DFT results

According to PBEsol, cubic Ag1 Mn1 Pb1 Pt1 in P-43m has a formation enthalpy of 0.1 eV/atom.
At the PBE level, orthorhombic S3 Sb4 Te3 in Immm shows a formation enthalpy of 0.1 eV/atom.
At the AM05 level, monoclinic Be1 Hg2 O5 Zn2 in C2/m shows a formation enthalpy of -1.0 eV/atom.
At the PBE level, orthorhombic Hf3 O8 Zr1 in C222 (remark: doubtful: it includes the strain energy of another functional's geometry) shows a formation enthalpy of -3.6 eV/atom.
According to PET-OMAD-S+D3(BJ) (machine-learned potential), 19H-silicon carbide has a formation enthalpy of -0.3 eV/atom. Experiment gives SiC (cubic, F-43m) a formation enthalpy of -66.9 kJ/mol (298 K).
According to PBEsol, VTa2N3 in P-6m2 has a formation enthalpy of -1.3 eV/atom.
At the r2SCAN level, SnPb2CGe2 in I-4m2 shows a formation enthalpy of 0.7 eV/atom.
At the PET-OMAD-S (machine-learned potential) level, rhombohedral Ge9 Si1 in R3m shows a formation enthalpy of 0.0 eV/atom.
According to vdW-DF-cx, trigonal Ge2 Sc2 Te5 in P-3m1 (P-3m1 order with 14% unlike pairs) has a formation enthalpy of -0.7 eV/atom.
According to PBEsol, orthorhombic O10 Sn3 Ti2 in Cmmm (remark: doubtful: it includes the strain energy of another functional's geometry) has a formation enthalpy of -2.1 eV/atom.
According to PBEsol, monoclinic zirconium silicate in P2₁/c has a formation enthalpy of -3.0 eV/atom. As measured, ZrSiO4 (tetragonal, I41/amd) has a formation enthalpy of -486.4 kcal/mol (298 K).
According to MACE-MPA-0 (machine-learned potential), monoclinic Ge1 Ni1 Pt1 Si1 in Pm has a formation enthalpy of -0.5 eV/atom.
According to SevenNet-0 (machine-learned potential), cubic PbTiO3 in Pm-3m (started as Pmmm) has a formation enthalpy of -2.3 eV/atom. Experiment gives PbTiO3 (tetragonal, P4mm) a formation enthalpy of -1145.2 kJ/mol (298 K).
At the PBE+U level, NdMn5Cu2O12 in Immm shows a formation enthalpy of -2.0 eV/atom.
According to revPBE, Ti3Ru5RhAl3 in P4mm (remark: doubtful: it includes the strain energy of another functional's geometry) has a formation enthalpy of -0.8 eV/atom.
According to PBEsol, orthorhombic As1 Ga2 In2 Sb3 in Pmm2 has a formation enthalpy of -0.1 eV/atom.